Calculations on LaYH6O6 (P-6) (-1.2% biaxial strain in the (0001) plane) with DFT-PBE yield a CBM effective mass of 0.52 m₀.

With DFT-PBE, we obtain for CsCrP2Se7 (C2) (+1% uniaxial strain along [100]) a highest spin moment of any atom of 2.847 μ_B, a total energy per atom referenced to zero strain of 0.431 meV per atom and a uniaxial stress (tension positive) of 0.438 GPa.

Calculations on WMo (R-3m) with DFT-PBE yield an atomic volume of 16.3 Å3/atom.

With LAK, we obtain for IrNiSi2 (Pmn21) (remark: doubtful: it includes the strain energy of another functional's geometry) a formation energy from the elements of -0.55 eV atom⁻¹.

Calculations on Cd₄S₂SeTe (Cm) (-3% biaxial strain in the (001) plane) with DFT-r2SCAN yield an atomic volume of 27.8 Å3/atom.

Calculations on Si₃C₂Ge (Imm2) with DFT-r2SCAN yield a DOS within ~0.2 eV of E_F of 0.126 states/eV per atom.

Calculations on Ba₃TiO₅ (I4/mcm) with MACE-MPA-0 (machine-learned potential) yield an atomic volume of 18.6 Å3/atom.

Calculations on SiGe (P3m1) with HSE06@PBE (remark: doubtful: the k-points may have missed a band edge, or a crossing of bands) yield a computed bandgap energy of 0.89 eV. In the lab, Si0.5Ge0.5 (alloy, amorphous) shows an optical gap of 1.43 eV (film, hydrogenated a-Si,Ge:H, about 50 at.% Ge, magnetron sputtered, Tauc plot).

Calculations on InSbS4 (Cmmm) with DFT-PBE yield a minimum optical phonon frequency ω_min at the Γ point (imaginary modes negative) of -92.69 cm^-1.

With DFT-PBE, we obtain for B1 indium phosphide (on the lattice of InAs) a DOS within ~0.2 eV of E_F of 0.653 states/eV per atom and a mean Fermi speed of 6.556 10⁵ m/s.

Calculations on CoFe₂Ni (Pmm2) (on the lattice of CoPd2Ni) with DFT-PBE yield a DOS within ~0.2 eV of E_F of 1.315 states/eV per atom, a spin polarisation of the electronic states near the Fermi level of -74.12 %, a highest spin moment of any atom of 2.823 μ_B, a free-carrier plasma energy averaged over all directions of 5.552 eV and a bulk resistivity × MFP, directional mean of 8.858 10⁻¹⁶ Ω m².

Calculations on LuAP (R32) with MACE-MPA-0+D3(BJ) (machine-learned potential) yield an atomic volume of 10.9 Å3/atom.